Formula & Symmetry & System & Functional & Remark & Result \\
\hline
monoclinic TlB$_{15}$As$_{8}$P$_{8}$ & C2, No. 5 & (22$\bar{1}$)-oriented surface & DFT (r2SCAN) & may be polar & surface energy 1.23 J/m2 \\
rhombohedral BiSb$_{3}$Se$_{6}$ & R3m, No. 160 & - & HSE06+D3 & - & computed least direct gap 0.19 eV; density 6.70 g/cm³; energy above competing phases 19 meV/atom \\
rhombohedral CdSbO$_{3}$ & R3, No. 146 & - & r2SCAN+rVV10 & - & net magnetic moment 0.00 μB/atom \\
monoclinic Rb$_{3}$Se$_{2}$H & P2$_{1}$/c, No. 14 & - & hybrid DFT (HSE06) & - & computed band gap 2.34 eV \\
tetragonal BiSm$_{2}$O$_{2}$ & I4/mmm, No. 139 & (102)-oriented surface & r2SCAN+rVV10 & - & work function 3.67 eV \\
Zr5N2 & C2/c & - & DFT (r2SCAN) & - & volume 17.3 Å³/atom \\
monoclinic RuCa$_{3}$O$_{6}$ & P2$_{1}$/c, No. 14 & neutral vacancy on the oxygen sublattice & DFT (r2SCAN) & - & change of the net moment by a vacancy 2 μB \\
tetragonal Zn$_{3}$CuNi$_{4}$ & P4/mmm, No. 123 & - & DFT (r2SCAN) & - & density 9.02 g/cm³; energy above competing phases 12 meV/atom; cohesive energy 3.54 eV/atom; states at Fermi level 0.35 per eV per atom \\
orthorhombic ZrCaO$_{3}$ & - & (010)-oriented surface & band alignment in G0W0 (on r2SCAN's bands) & from the mean of two faces 1.3 eV apart; about 1.2 eV less on a face of like energy & barrier for electrons from rutile TiO2 by G0W0 at the most stable face 4.25 eV \\
triclinic FeMo$_{7}$P$_{16}$O$_{56}$ & P$\bar{1}$, No. 2 & - & r2SCAN+U & - & formation energy -2.32 eV/atom \\
tetragonal LuY$_{3}$In$_{4}$As$_{8}$O$_{32}$ & I$\bar{4}$2m, No. 121 & - & B3LYP & - & net magnetic moment 0.00 μB/atom \\
monoclinic MoZrSb$_{4}$ & Cm, No. 8 & - & DFT (r2SCAN) & - & shear modulus 65 GPa; Young's modulus 159 GPa \\